compound	case	theory	remark	result
Al in place of Hf at the 180° domain wall on (110) in polar orthorhombic (Pca21) HfO2	with the tetragonal pattern reversed and the polar layers in register, charge -1, defect at (0, 0, 0) of the non-polar parent's cell, one defect per 73 Å² of wall	r2SCAN+rVV10	not checked against measurements; uncorrected for its images' field, which can attract the wall	defect–wall interaction energy, with attraction counted as positive 0.104 eV; abs(E_domain 1 − E_domain 2) of the defect 0.001 eV
Hf-site Si at the (011) head-to-tail 90° domain boundary in ferroelectric Pca21 HfO2	twin by axis permutation (a,c,b), exchanging b and c, net defect charge 0, position (0, 0, 0) in the nonpolar prototype cell, A_wall = 74 Å² per defect	LDA on r2SCAN+rVV10 geometries	not checked against measurements; the wall slides freely from some places	defect–wall interaction energy, with attraction counted as positive 0.547 eV
substitutional Y on the Al site at the 180° domain wall lying in the (21-30) plane of wurtzite AlN	IDB* wall with one kink per 2.5 unit cells, moving by kink propagation, q = 0, wall area per defect 123 Å²	r2SCAN on r2SCAN+rVV10 geometries	not checked against measurements	defect–wall interaction energy, with attraction counted as positive 0.072 eV; abs(E_domain 1 − E_domain 2) of the defect 0.000 eV
Mg_Ti–V_O pair at a (100)-oriented 180° domain wall of tetragonal PbTiO3	with a and b clamped to SrTiO3, charge 0, defect at (0.5, 0.5, 0.5) and (0.5, 0.5, 0) of the non-polar parent's cell, one defect per 65 Å² of wall	r2SCAN+rVV10	not checked against measurements; the defect partly reverses its neighbours	defect–wall interaction energy, with attraction counted as positive 0.061 eV; abs(E_domain 1 − E_domain 2) of the defect 0.240 eV
substitutional Si on the Al site at the 180° domain wall lying in the (21-30) plane of wurtzite AlN	inversion domain boundary (IDB*) stepping via migration of its kinks, kink spacing 2½ cells, -2% biaxial strain normal to the polar axis, q = +1, 81 Å² of wall per defect	r2SCAN on r2SCAN+rVV10 geometries	not checked against measurements; uncorrected for its images' field, which can attract the wall	defect–wall interaction energy, with attraction counted as positive 0.104 eV; abs(E_domain 1 − E_domain 2) of the defect 0.000 eV
substitutional Sc on the Al site with a paired N vacancy at the 180° domain boundary on the (21-30) plane in wurtzite AlN	IDB* inversion domain boundary, kinks every 2½ unit cells, wall step by motion of these kinks, defect charge +1, positions (0.333, 0.667, 0) and (0.333, 0.667, 0.5) in units of the nonpolar parent's lattice vectors, 1 defect per 82 Å² of wall	r2SCAN+rVV10	not checked against measurements; uncorrected for its images' field, which can attract the wall	defect–wall interaction energy, with attraction counted as positive 0.223 eV; abs(E_domain 1 − E_domain 2) of the defect 0.219 eV
Hf-site La at the (011) head-to-tail 90° domain boundary in ferroelectric Pca21 HfO2	twin by axis permutation (a,c,b), exchanging b and c, net defect charge -1, position (0, 0, 0) in the nonpolar prototype cell, A_wall = 74 Å² per defect	PBEsol on r2SCAN+rVV10 geometries	not checked against measurements; the periodic cell distorts the wall's potential step; the wall slides freely from some places; the wall is held partway through a step, so it depends on the defects' spacing; uncorrected for its images' field, which can attract the wall	defect–wall interaction energy, with attraction counted as positive 0.155 eV
V_O at the 180° (010) domain wall in orthorhombic Pca2_1 ZrO2	tetragonal order parameter reversed, polar layers unshifted, local Pbca symmetry, defect charge 0, position (0.25, 0.75, 0.25) in the nonpolar reference cell, O site with CN = 3, one defect per 54 Å² of DW	r2SCAN on r2SCAN+rVV10 geometries	not checked against measurements	defect–wall interaction energy, with attraction counted as positive 0.015 eV; abs(E_domain 1 − E_domain 2) of the defect 0.001 eV